Computed values

r2SCAN meta-GGA gives Co3Ga2Al (space group P4/mmm) a density of states N(E) averaged over approximately E_F ± 0.2 eV of 0.539 states/eV per atom.
mTASK gives the (100) BaPd2Sn2 surface (space group No. 129) (9.5 Å film) a density of states N(E) averaged over approximately E_F ± 0.2 eV of 0.495 states/eV per atom.
EV93 predicts that Y3Ru2In (space group P4/mmm) has a density of states N(E) averaged over approximately E_F ± 0.2 eV of 0.528 states/eV per atom.
r2SCAN meta-GGA predicts that the (101) surface of WPd5Cu4 (space group P4/mmm) (11.0 Å film) has a density of states N(E) averaged over approximately E_F ± 0.2 eV of 0.593 states/eV per atom.
DFT-LDA predicts that a slab model of the (110) surface of Sr2PdAg (about 13 Å thick, with Li for the outermost Ag) (remark: doubtful) has a density of states N(E) averaged over approximately E_F ± 0.2 eV of 0.560 states/eV per atom.
HISS predicts that a slab model of the (11-20) surface of Pt2ZnGe2 (about 9 Å thick (on the ordered crystal's own axes), with Pd for the outermost Pt) has a density of states N(E) averaged over approximately E_F ± 0.2 eV of 0.230 states/eV per atom.
r2SCAN meta-GGA gives the (110) surface of CaPb (space group P4/mmm) (5.0 Å film) a density of states N(E) averaged over approximately E_F ± 0.2 eV of 0.504 states/eV per atom.
r2SCAN meta-GGA predicts that the (101) TaW6 surface (space group No. 139) (9.4 Å film) has a density of states N(E) averaged over approximately E_F ± 0.2 eV of 0.811 states/eV per atom.
rev-vdW-DF2 gives TiS2 (titanium disulphide) (space group No. 160) a density of states N(E) averaged over approximately E_F ± 0.2 eV of 0.667 states/eV per atom and an average Fermi velocity of 1.435 10⁵ m/s.
HSE06 hybrid DFT gives the (100) ZrInTe surface (space group No. 139) (4.0 Å film) a density of states N(E) averaged over approximately E_F ± 0.2 eV of 0.859 states/eV per atom.
GGA-PBEsol predicts that Mg2ScSn3 (space group No. 65) has a density of states N(E) averaged over approximately E_F ± 0.2 eV of 0.458 states/eV per atom.
HSE06 hybrid DFT predicts that the (11-20) surface of PdNi5 (space group P-3m1) (7.6 Å film) has a density of states N(E) averaged over approximately E_F ± 0.2 eV of 0.234 states/eV per atom, a spin polarization near E_F of 11.55 % and a highest spin magnetic moment among all atomic sites of 1.181 Bohr magnetons.